Compound & Space group & Case & Functional & Remark & Result \\
\hline
gaseous ZnMe(SH) & - & name: methyl(sulfanyl)zinc & binary-encounter-Bethe (BEB) theory on G0W0 levels//ωB97X-D3(BJ) & not checked against measurements & electron-impact ionization rate constant (Maxwellian EEDF, T$_{e}$ = 2 eV) 3.6e-16 m³/s; electron-impact ionization rate constant (Maxwellian EEDF, T$_{e}$ = 3 eV) 2.7e-15 m³/s; electron-impact ionization rate constant (Maxwellian EEDF, T$_{e}$ = 5 eV) 1.6e-14 m³/s; electron-impact ionization rate constant (Maxwellian EEDF, T$_{e}$ = 10 eV) 7.9e-14 m³/s \\
VSi2 & P6222 & interstitial P, most stable site, P next to 4 Si and 4 V, P taken from P2 gas & DFT (r2SCAN) & not checked against measurements & heat of solution without zero-point correction 3.07 eV; heat of solution with zero-point correction 3.13 eV \\
zinc-blende GeSi & F-43m & Pd on Si's site & DFT (r2SCAN) & - & Q$_{Bader}$(Pd), q = +1 -0.43 e \\
isolated Hf adatom on Rh(111) at an A step (square microfacet) & - & - & DFT-PBEsol & - & distance to the nearest Rh atom at the step's foot 2.51 angstrom; q$_{B}$ at the foot of the step 1.40 e; magnitude of the Hirshfeld spin moment at the step's foot 0.00 μB \\
an O vacancy with added H near the interface of amorphous Al2O3 on amorphous InGaZnO4 & - & 2.0 Å into the amorphous Al2O3 from interface 1 & HISS & one site in one model; the defect moves or rebonds away from this site; a lower structure may be missing; the passivant doesn't stay bonded at the defect; includes a wider rearrangement of the stack; its depth differs with its charge; not checked against measurements & energy change on passivation, atoms exchanged with H$_{2}$ molecules, Fermi level at midgap of amorphous InGaZnO$_{4}$ (negative if exothermic) -2.14 eV \\
reaction Ta(NH3)Cp(CO)2* → TaCp(CO)2* + NH3* on N-terminated ε-TaN(10-11) & - & - & harmonic transition-state theory on rev-vdW-DF2 & this method missed its lab check on barriers; a pose with a barely broken bond is lower; further bonds break past the saddle & log10 of the reverse rate coefficient in s⁻¹ per surface site at 300 °C, for unit coverages of the reacting species 0.9 \\
C$_{2}$H$_{4}$/m-HfO$_{2}$(001) (clean surface) & - & non-dissociative adsorption, θ = 0.95 nm⁻² & RPBE-D3//r²SCAN+rVV10 & the surface is metastable, as it has a lower form; a bond of the surface opens & adsorption energy (negative if bound) -0.76 eV \\
rutile TiO$_{2}$ & P4$_{2}$/mnm & Tc$_{\mathrm{Ti}}$, charge -2, spin 3/2, about Cs symmetry, nucleus: O with 2 Ti at 1.86 to 1.95 Å and 1 Tc at 2.06 Å, 2.06 Å from the atom with the most spin, mean of 2 alike & DD-PBE0 on HSE06 geometries & this charge is never the stable one & ¹⁷O isotropic hyperfine coupling constant -0.97 MHz; ¹⁷O dipolar hyperfine coupling T (A∥ = a$_{iso}$ + 2T) -1.69 MHz; ¹⁷O NQCC -2.58 MHz; spin density integrated over the atom's Voronoi cell 0.039 electrons \\